First-principles data

H₇Rb₃Yb₂ in I4/mmm; PBE; volume per atom: 20.2 Å³ per atom
BaC₂O₆Zn in R3̄c; PBE; volume per atom: 12.9 Å³ per atom